[LAK on r2SCAN geometries] AlSb (F-43m) with Mg on 6.25% of the Al sites (1.1×10²¹ cm⁻³), periodic array of neutral dopants, at the undoped r2SCAN+rVV10 lattice, no spin-orbit coupling (remark: not checked against measurements): number of valence-band holes per acceptor = 1
[r2SCAN] AlTi (#123), L1_0 structure, uniaxial strain normal to (100), lateral lattice fixed (remark: run without spin, though a magnetic state lies lower at the highest stress): true tensile stress at 18% strain = 22.9 GPa
[HSE06 on r2SCAN geometries] amorphous In-Ga-Zn-O (In:Ga:Zn = 5:1:3), Zn atom (bonded to 5 O; 3.99 Å from the defect) at an O vacancy holding one H (charge +1; as H on metal; the missing O was bonded to 2 In and 2 Zn; nearest metals Zn at 1.8 Å, In at 2.2 Å, In at 2.2 Å, Zn at 2.9 Å and Zn at 3.5 Å) (remark: such values missed their lab check; a learned potential made the glass): ⁶⁷Zn NMR quadrupolar coupling parameter C_Q = -16.1 MHz
[harmonic transition-state theory on optB88-vdW//rev-vdW-DF2] cleavage of AlI3* into AlI2* and I* on Al3Sc(111) with Al/Sc termination and 3.0 preadsorbed Cp per nm², surface cell area 2.03 nm² (remark: the same calculation in rev-vdW-DF2 missed its lab check on clean surfaces' barriers; an adsorbed state may be short-lived; may include a further rebuilding of the surface; may be too fast, as any rise to the separated fragments isn't counted): log10 k_fwd (s⁻¹) at 200 °C = 7.6, log10 k_fwd (s⁻¹) at 300 °C = 8.5, log10 k_fwd (s⁻¹) at 400 °C = 9.1
[binary-encounter-Bethe (BEB) theory on G0W0 levels//ωB97X-D3(BJ)] gaseous B(PH3), name: (phosphine)boron (remark: not checked against measurements; a ground state's spin is unsure): electron energy at the ionization cross section maximum = 56 eV
[r2SCAN+rVV10] (100) crystal plane of beta-phase ZrF4, as a surface, reaction Zr(CH3COO)2* + 2 F* → Zr vacancy + ZrF2(CH3COO)2(g) at a top Zr atom (originally bonded to 6 F), 1.54 nm² surface cell (remark: not checked against measurements): etch product desorption energy = 4.75 eV
[transition-state theory on r2SCAN+rVV10] isolated Ir adatom on Os(0001) at an A step (square microfacet) (remark: this method missed its lab check on barriers): single-path rate of adatom descent at the step via the hopping mechanism at 25 °C = 2.3 s⁻¹, single-path rate of adatom descent at the step via the hopping mechanism at 100 °C = 590 s⁻¹, single-path rate of adatom descent at the step via the hopping mechanism at 250 °C = 340000 s⁻¹, single-path rate of adatom descent at the step via the hopping mechanism at 400 °C = 1.1e+07 s⁻¹
[r2SCAN+rVV10//rev-vdW-DF2] Mo(CH2CHCH2)Cp(CO)2 adsorbed on Mo(110) precovered with 11.4 O per nm², surface cell area 1.75 nm² (remark: the same calculation in rev-vdW-DF2 missed its lab check on clean surfaces; the layer rearranges into a higher form than its reference, and a lower one may exist; it may split as it lands; the layer has a lower arrangement that the search missed): ΔΔE_ads vs. clean surface (positive = weaker binding) = 3.63 eV
[r2SCAN] MoP (#187), iron hopping between interstitial positions: QB(Fe, TS) from Bader charge analysis = 0.23 e, local magnetic moment on Fe in the transition state = 1.53 μ_B, transition-state relaxation volume = 15.1 Å3, closest Fe-Mo contact in the saddle-point configuration = 2.20 angstrom, closest Fe-P contact in the saddle-point configuration = 2.39 angstrom
[PBE0-D3(BJ) on r2SCAN+rVV10 geometries] borosilicate glass with a 4:15 molar ratio of boron to silicon (model composition Si30B8O72), reaction Si-O + HCl → Si-Cl + H-O of one molecule with one Si-O bond, single typical site: bond length 1.62 Å, Si under attack with 4 O neighbors, departing O with 2 Si neighbors and a bond angle of 151° (remark: the same calculation in r2SCAN+rVV10 missed its lab check on reaction energies; the glass is a bond-switching model): reaction energy relative to the gas-phase molecule and the pristine glass (negative = exothermic) = 1.21 eV
[r2SCAN] HfN (#225), tin at an interstitial site (remark: not checked against measurements; it pushes an atom of N off its site): solution energy of Sn relative to bulk Sn = 13.15 eV
[r2SCAN] amorphous In-Zn oxide (In:Zn = 5:1), In atom (bonded to 5 O; 3.41 Å from the defect) at interstitial H (charge -1; as H on metal; nearest metals Zn at 1.8 Å, In at 2.0 Å, In at 3.3 Å, In at 3.3 Å and In at 3.4 Å) (remark: not checked against measurements; a learned potential made the glass; usually not the lowest form at this charge; without the cell's charged background, about 0.2 eV higher per unit of positive charge; with the core hole its sign may differ): In 1s BE shift (initial state only) vs. mean In BE of the defect-free film = 0.38 eV, In 1s binding energy shift in the initial-state approximation, relative to the same atom without the defect = -0.05 eV
[binary-encounter-Bethe (BEB) theory on G0W0 levels//ωB97X-D3(BJ)] gaseous Ti(GeH3)Cl3, name: trichloro(germyl)titanium (remark: not checked against measurements): k_ion (Maxwellian electrons, kBT = 2 eV) = 3.8e-16 m³/s, k_ion (Maxwellian electrons, kBT = 3 eV) = 3.6e-15 m³/s, k_ion (Maxwellian electrons, kBT = 5 eV) = 2.5e-14 m³/s, k_ion (Maxwellian electrons, kBT = 10 eV) = 1.3e-13 m³/s
[HSE06] C vacancy near the SiO2/SiC (4H) interface on the polar faces, structure model 3, interface 2: SiO2 on the (000-1) C-polar face of 4H-SiC, site 5.8 Å into the 4H-SiC, 4 Si neighbours (remark: one site in one model; a metastable level; this method missed its lab check): E_vert(0 → -1) − EV in 4H-SiC = 3.33 eV, reorganization energy in the final charge state, q = 0 → -1 = 0.50 eV, E_vert(-1 → 0) − EV in 4H-SiC = 2.14 eV, reorganization energy in the final charge state, q = -1 → 0 = 0.69 eV, ΔQ = (Σ mi ΔR_i²)^½ between charge states 0 and -1 = 2.2 amu^½ Å
[r2SCAN with a full core hole] amorphous Ga-Zn oxide (Ga:Zn = 1:1), O atom (neighbours Ga at 1.88 Å (which has 5 O), Ga at 1.89 Å (4 O), Zn at 1.95 Å (5 O), Zn at 2.47 Å (5 O)), defect-free, quenched sample 7, 1 eV broadening, energy scale calibrated to ZnO's measured peak (remark: such values missed their lab check; a learned potential made the glass): O K-edge XANES onset energy at σ = 0.25 Mb = 532.26 eV, absorption-weighted mean photon energy ⟨E⟩ at the O K edge from 528 to 548 eV = 539.07 eV, position of the 1st of 3 absorption peaks at the O K edge = 533.9 eV, photon energy of O K-edge absorption peak 2 of 3 = 537.3 eV, energy of the 3rd of 3 absorption maxima at the oxygen K edge = 540.6 eV
[r2SCAN] amorphous In-Ga-Zn-O (In:Ga:Zn = 3:1:1), O atom (bonded to 2 In, 1 Ga and 1 Zn; 2.64 Å from the defect) at an O vacancy with one H 2.9 Å away (charge -1; as H on metal; the missing O was bonded to 2 In, 1 Ga and 1 Zn; the metals nearest to the vacant site are In at 1.4 Å, Ga at 1.7 Å, In at 2.5 Å, Zn at 2.5 Å and In at 3.6 Å) (remark: not checked against measurements; a learned potential made the glass; metals trap two of the electrons, and in HSE06 such forms are almost never as stable as charge +1; without the cell's charged background, about 0.2 eV higher per unit of positive charge; with the core hole its sign may differ): O 1s BE shift (initial state only) vs. mean O BE of the defect-free film = 0.18 eV, O 1s binding energy shift in the initial-state approximation, relative to the same atom without the defect = 0.41 eV
[RPBE//rev-vdW-DF2] Rh(hfac)(CO)2(ads) → Rh(hfac)(CO)(ads) + CO(ads) on Rh(111) bearing 11.4 Al atoms per square nanometre, 1.57 nm² cell, hfac: hexafluoroacetylacetonate (remark: the layer has a lower arrangement that the search missed; the surface itself rearranges; the search may have missed a lower arrangement of the layer): TS energy vs. gas-phase reactant = -2.69 eV
[B3LYP-D4/C-PCM] the first transition state in the aqueous cleavage of the Si-O bond of Si(OH)2F-OSiH3 (a cluster model of SiO2) by H3PO4, 2 further explicit waters, etchant at 1 mol/L, associative path; at this point: Si-O forms: r(Si–O_leaving) = 1.616 angstrom, imaginary frequency (absolute value) = 148 1/cm, silicon–oxygen separation along the forming bond = 2.337 angstrom, forming bond–leaving group bond angle = 81 deg
[r2SCAN on r2SCAN+rVV10 geometries] hydroxylated bixbyite In2O3(111), with 3.4 bridging OH per nm², N atom (in C4H13N2OSn; bonded to 2 C and Sn, and to In of the surface) of the adsorbed product of the step O-Sn(NMe2)3* + H2O → O-Sn(NMe2)2(OH)* + HNMe2 (earlier: Sn(NMe2)4 binds at O-H and loses NMe2 as HNMe2), coverage 0.56 per nm² (remark: the product may have lower forms): Q_Bader of N (ground state) = -1.22 e, Bader charge on N in the core-hole state, including the charge of the hole = -1.19 e, Bader electrons gained by the adsorbate upon core-hole creation (overestimates the charge transfer) = 0.29
[G0W0@ωB97X-D3(BJ)//ωB97X-D3(BJ)] gaseous ZrCl4(CO), name: carbonyltetrachlorozirconium (remark: not checked against measurements): binding energy of occupied level 7, counted from the highest, with levels of like energy grouped = 13.3 eV, binding energy of occupied level 8, counted from the highest, with levels of like energy grouped = 13.6 eV, binding energy of occupied level 9, counted from the highest, with levels of like energy grouped = 16.4 eV, binding energy of occupied level 10, counted from the highest, with levels of like energy grouped = 18.1 eV, binding energy of occupied level 11, counted from the highest, with levels of like energy grouped = 20.9 eV, binding energy of occupied level 12, counted from the highest, with levels of like energy grouped = 24.6 eV
[rev-vdW-DF2] atomic fluorine incorporated interstitially in tetragonal WSi2 just below its Si-terminated (112) facet, weakest-bound F at 9.7 atoms/nm² (8/cell), most stable subsurface site at depth ≤ 2.15 Å, others still adsorbed (remark: a host atom moved far off its site; metastable, as a structure with a displaced host atom lies lower): maximum displacement d_max of any host atom in response to all F in the supercell = 1.28 angstrom, energy needed to deform the host lattice to accommodate all F atoms in the cell = 4.21 eV
[PBEsol] Cl diffusion along the coincidence interface between Mo (110) and Ru (0001), 15:16 coincidence cell, rotation angle 24.7°, Ru strained by 3% and 0.9% (remark: the same calculation in r2SCAN missed its lab check; an idealized interface): activation enthalpy of diffusion in the [-111] direction, including any defect formation enthalpy = 3.03 eV, activation enthalpy of diffusion in the [1-12] direction, including any defect formation enthalpy = 3.03 eV, minimum activation energy over directions, referenced to bulk diffusion = -0.13 eV, difference between grain-boundary and bulk activation energies plus segregation energy (lowest-barrier direction) = -1.31 eV
[binary-encounter-Bethe (BEB) theory on Hartree-Fock orbitals with an ωB97M-V threshold] gaseous LaCl3(PMe3), name: trichloro(trimethylphosphine)lanthanum (remark: not checked against measurements): maximum total electron-impact ionization cross section = 26.2 Å², electron energy at the ionization cross section maximum = 70 eV
[r2SCAN ΔSCF on r2SCAN+rVV10 geometries] bare (100) face of TiN, surface Ti atom (bonded to 5 N, and to N of the adsorbate; level with the adsorbate-free surface's top heavy atom; one of 2 alike) beside the adsorbed product of the step Zr(NMe2)4 → Zr(NMe2)3* + NMe2*, adsorbed at an areal density of 0.86/nm² (remark: its lab check passed, but had no case like this; the program warned about the relaxation's electronic state; its calibration, in a metal, may not carry over; the product may have lower forms): Ti 2p3/2 core-level binding energy (CLBE, Fermi-level reference, aligned to one measured peak) = 454.72 eV